t-Hf0.5Zr0.5O2 (101) slab in vacuum (P42/nmc, 6 cation layers), indices on the 3.6×3.6×5.2 Å cell, Hf/Zr in alternate planes, no passivation, 1 Be_Hf and 1 V_O per 45 Å² supercell, dopants directly beneath the surface cation layer | r²SCAN+rVV10 (remark: not checked against measurements; the doped film is only metastable) | E_sol per Be (wurtzite BeO → monoclinic HfO2) 1.613 eV per Be | E_vac offset change vs. undoped film (dopant-side face − far face) -0.87 eV
free-standing ZrO2 slab (parent phase: polar orthorhombic Pca21, orientation: (100), cation layers: 6), polar c axis, 1×2 surface cell (51 Å²), unpassivated, 1 Be_Zr + 1 V_O per cell, Be in the surface cation layer | one-shot HSE06 on r²SCAN+rVV10 orbitals and geometries (remark: not checked against measurements) | E_sol per Be (wurtzite BeO → monoclinic ZrO2) 0.331 eV per Be
a free-standing (100) film of 7 cation layers cut from rock salt (Fm-3m) MgO, 3×3 cell, bare, doped with 1 Be for Mg per 79 Å² cell, dopants in the middle layers | r²SCAN+rVV10 (remark: not checked against measurements) | solution energy (taking up wurtzite BeO and giving off rock-salt MgO) 1.760 eV per Be | magnitude of the change in the vacuum-level step ΔE_vac due to doping 0.32 eV
free-standing HfO2 slab (parent phase: polar orthorhombic Pca21, orientation: (100), cation layers: 6), beryllium substituted for hafnium in the second cation layer, 1 Be and 1 oxygen vacancy per 51 Å² (1×2) cell, bare surfaces, polar axis along c | one-shot HSE06 on r²SCAN+rVV10 orbitals and geometries (remark: not checked against measurements) | E_sol per Be (wurtzite BeO → monoclinic HfO2) 1.222 eV per Be